Simulation summary

The neutral P vacancy (site 1 of 4) in rhombohedral InGa5P6 (#146) (24-atom cell, from the pure elements) was studied in r²SCAN, where its energy of formation equals 3.24 eV.